Ba3MgO4 (space group Cmmm) by SOGGA -> mean electron effective mass 0.55 m_e
AsOCl (space group P4/nmm) by r2SCAN+D3(BJ) -> mean electron effective mass 0.33 m_e
Li2ZnSnSTe3 (space group Cm) by r2SCAN+SOC -> mean electron effective mass 0.26 m_e
Na2TeSOF4 (space group Cm, monoclinic) by r2SCAN+D4 -> mean electron effective mass 0.92 m_e
MgSc2HfO6 (space group R-3) by DFT-LDA -> mean electron effective mass 2.49 m_e
SnCaN2 (space group I-42d, tetragonal) by DFT-LDA -> mean electron effective mass 0.27 m_e
Pt2HfO6 (space group P-31m, trigonal) by BLYP -> mean electron effective mass 0.59 m_e
GaYO2Se (space group P4mm, tetragonal) by TM (remark: doubtful: the cell isn't fully relaxed) -> mean electron effective mass 0.21 m_e
Li2HgS2 (space group I4/mmm) by r2SCAN meta-GGA -> mean electron effective mass 0.40 m_e
Zn8SeTe7 (space group P3m1) by AM05 -> mean electron effective mass 0.11 m_e
GaLaSe2 (space group Pm, monoclinic) by PBEsol+SOC (remark: doubtful: the gap is so narrow that the bands may be inverted) -> mean electron effective mass 0.45 m_e
Cs2O8IBr (space group I-4m2, tetragonal) by r2SCAN meta-GGA -> mean electron effective mass 0.82 m_e
PdO2 (space group P63mc) by rMGGAC -> mean electron effective mass 0.78 m_e
AlGaNAs (space group Cc, monoclinic) by TM (remark: doubtful) -> mean electron effective mass 0.18 m_e
MgSiF6 (magnesium hexafluorosilicate) (space group Fm-3m, cubic) by DFT (PBEsol) -> mean electron effective mass 0.57 m_e
ordered Mo0.75W0.25S3 (space group P1, triclinic) by r2SCAN meta-GGA -> mean electron effective mass 0.83 m_e